| Crystal | Space group | Case | Functional | Remark | Result |
|---|---|---|---|---|---|
| beta-Si3N4 | P63/m | interstitial H next to interstitial H, charge -1, spin 1/2, about Cs symmetry, nucleus: N with 3 Si at 1.71 to 1.75 Å, 1.75 Å from the atom with the most spin, mean of 2 alike, the higher in isotropic coupling's size of 2 such | DFT-HSE06 | this charge is never the stable one | isotropic ¹⁴N hyperfine coupling a 40.7 MHz; axial ¹⁴N hyperfine coupling b (A∥ = a + 2b) 1.35 MHz; quadrupole coupling eQVzz/h of ¹⁴N -2.15 MHz; field-gradient asymmetry η 0.15; net spin on the atom (in its Voronoi cell) 0.058 electrons; net s spin on the atom (in its PAW sphere) 0.012 electrons |
| Si₂N₂O | Cmc2₁ | complex of a nitrogen vacancy and nitrogen-site carbon (VN–CN), charge -1, spin 1/2, about C1 symmetry, nucleus: N with 3 Si at 1.69 to 1.74 Å, 1.72 Å from the atom with the most spin | PBEsol on HSE06 geometries | - | isotropic ¹⁴N hyperfine coupling a 15.6 MHz; axial ¹⁴N hyperfine coupling b (A∥ = a + 2b) 1.65 MHz; quadrupole coupling eQVzz/h of ¹⁴N -1.78 MHz; net spin on the atom (in its Voronoi cell) 0.034 electrons |
| w-AlN | - | nitrogen-site arsenic (AsN), charge +1, spin 1/2, about C3v symmetry, nucleus: N with 4 Al at 1.88 to 1.91 Å, 3.19 Å from the atom with the most spin, mean of 3 alike | DFT-HSE06 | - | isotropic ¹⁴N hyperfine coupling a 4.96 MHz; axial ¹⁴N hyperfine coupling b (A∥ = a + 2b) 2.29 MHz; quadrupole coupling eQVzz/h of ¹⁴N 0.28 MHz; field-gradient asymmetry η 0.21; net spin on the atom (in its Voronoi cell) 0.043 electrons; net s spin on the atom (in its PAW sphere) 0.002 electrons |
| wurtzite GaN | - | complex of an interstitial hydrogen atom and a gallium vacancy (Hᵢ–V_Ga), charge -1, spin 1/2, about C1 symmetry, nucleus: N with 4 Ga at 1.95 to 1.96 Å, 2.98 Å from the atom with the most spin, the higher in isotropic coupling's size of 2 such | r2SCAN on HSE06 geometries | in a test radical the isotropic part was over 25% off the all-electron value | isotropic ¹⁴N hyperfine coupling a 5.26 MHz; axial ¹⁴N hyperfine coupling b (A∥ = a + 2b) 2.44 MHz |